PBEsol gives V_Yb⁰ in calcite-type ytterbium borate (40-site supercell) (remark: 4f levels left out; 4f moments left out) a net μ_spin per cell of 2.999 μ_B and a maximum local spin moment of 0.273 μ_B.
PBEsol+D3(BJ) gives C_N (site 1 of 6) in ordered SnGe₀.₅Si₁.₅N₄ (Cm, No. 8) (on 1 of 16 sublattice sites) a net μ_spin per cell of 0.960 μ_B and a maximum local spin moment of 0.423 μ_B.
r2SCAN predicts that V_Zr⁰ in MgZrCo (Cmcm, No. 63) (36-site supercell) (remark: doubtful) has a net μ_spin per cell of 5.598 μ_B.
r2SCAN gives As_O in Ba₄O₃ (P-43m, No. 215) (on 1 of 12 sublattice sites) a net μ_spin per cell of 1 μ_B and a maximum local spin moment of 0.023 μ_B.
PBEsol gives Cd substituting for Mo in wolframite-type MgMoO4 (P2/c) (1 in 4) a net μ_spin per cell of 4 μ_B and a maximum local spin moment of 0.753 μ_B.
LDA gives Al_Mo in a sheet of molybdenum ditelluride (11.1% Al-doped) (remark: doubtful: the moment doesn't fit the electron count, so bands are partly filled on this k-mesh) a net μ_spin per cell of 2.058 μ_B and a maximum local spin moment of 0.220 μ_B.
r2SCAN gives V_As⁰ (site 1 of 3) in Ga₅AlP₃As₃ (P3m1, No. 156) (36-site supercell) (remark: doubtful) a net μ_spin per cell of 1 μ_B.
WC gives Ga substituting for Cd (site 5 of 5) in Cd5ZnSe5Te (Pmm2) (1 in 10) (remark: doubtful) a net μ_spin per cell of 0.157 μ_B and a maximum local spin moment of 0.041 μ_B.